First-principles data

When the (001) surface of tetragonal Ga3 Ta1 in I4/mmm is calculated with r2SCAN, the E_surf is 1.36 J m-2.
We ran r2SCAN+rVV10 on the (01-12) surface of rhombohedral Ge1 Rh3 Y2 in R-3m (a different cut) and found that its E_surf is 1.82 J m-2.